LDA gives tetragonal FeGa₂MnPt₄ [#123] a second-order elastic constant C13 of 182.2 GPa, a second-order elastic constant C33 of 316.4 GPa, a second-order elastic constant C44 of 78.75 GPa, a highest spin moment of any atom of 3.540 μB, a MAE (positive for easy axis) of -0.975 meV atom⁻¹ and a MAE per unit volume (positive for easy-axis anisotropy) of -11.39 MJ/m³. PBEsol predicts that tetragonal AgBa₂O₄Sc [#123] has a second-order elastic constant C13 of 45.09 GPa, a second-order elastic constant C33 of 202.4 GPa, a second-order elastic constant C44 of 14.15 GPa, a Poisson's ratio (Voigt–Reuss–Hill average) of 0.331, a longitudinal wave speed cL in a polycrystal of 4.886 km s⁻¹ and a polycrystalline transverse sound velocity of 2.457 km s⁻¹. PBEsol predicts that Be4HgTe5 [I-4m2] has a second-order elastic constant C13 of 41.37 GPa, a second-order elastic constant C33 of 90.15 GPa, a second-order elastic constant C44 of 39.14 GPa, a median optical excitation energy of 4.721 eV, a Poisson's ratio (Voigt–Reuss–Hill average) of 0.262 and a longitudinal wave speed cL in a polycrystal of 4.057 km s⁻¹. r2SCAN predicts that tetragonal Co₃Mn₄Pt [#123] has a second-order elastic constant C13 of 143.8 GPa, a second-order elastic constant C33 of 295.0 GPa, a second-order elastic constant C44 of 124.0 GPa, a highest spin moment of any atom of 3.598 μB, a mL (most magnetic element) of 0.011 μB and a Poisson's ratio (Voigt–Reuss–Hill average) of 0.275. PBEsol gives tetragonal AsSeU [#129] a second-order elastic constant C13 of 52.29 GPa, a second-order elastic constant C33 of 146.0 GPa, a second-order elastic constant C44 of 56.48 GPa, a highest spin moment of any atom of 2.118 μB, a Poisson's ratio (Voigt–Reuss–Hill average) of 0.277 and a longitudinal wave speed cL in a polycrystal of 4.009 km s⁻¹. Experiment gives it an ordered moment of 1.36 μB (for U, neutron diffraction). r2SCAN predicts that tetragonal strontium thioaluminate [#97] has a second-order elastic constant C13 of 19.84 GPa, a second-order elastic constant C33 of 130.2 GPa, a second-order elastic constant C44 of 26.32 GPa, a Poisson's ratio (Voigt–Reuss–Hill average) of 0.237, a longitudinal wave speed cL in a polycrystal of 5.231 km s⁻¹ and a polycrystalline transverse sound velocity of 3.069 km s⁻¹. PBEsol gives trigonal N₂SbU₂ [#164] a second-order elastic constant C13 of 82.22 GPa, a second-order elastic constant C33 of 216.7 GPa, a second-order elastic constant C44 of 94.20 GPa, a Poisson's ratio (Voigt–Reuss–Hill average) of 0.278, a longitudinal wave speed cL in a polycrystal of 4.511 km s⁻¹ and a polycrystalline transverse sound velocity of 2.501 km s⁻¹. PBEsol predicts that tetragonal Al₂AuCo₂FeTi₂ [#115] (remark: not the ground state) has a second-order elastic constant C13 of 170.4 GPa, a second-order elastic constant C33 of 223.9 GPa, a second-order elastic constant C44 of 114.0 GPa, a highest spin moment of any atom of 1.050 μB, a Poisson's ratio (Voigt–Reuss–Hill average) of 0.321 and a longitudinal wave speed cL in a polycrystal of 5.854 km s⁻¹.